Simulation summary

Compound & Space group & Theory & Atomic volume [Å3/atom] \\
\hline
NbSe & P63/mmc & r2SCAN+rVV10 & 17.7 \\